Computed values

We ran RPBE on PBEsol geometries on the 1/2⟨110⟩ 60-degree dislocation in Au (space group Fm-3m, No. 225) (dislocation with b = 1/2⟨110⟩ lying along ⟨110⟩ in the (111) slip plane, periodic dipole model, 22 Å between cores) (remark: not checked against measurements) and found that its E/L (core + elastic) is 0.250 eV/Å.